Calculated properties

* ST12 C: AIREBO (force field) (remark: doubtful: it relaxed to a cell whose proportions differ from the given one's by over 8%) energy relative to the diamond structure 1055 meV/atom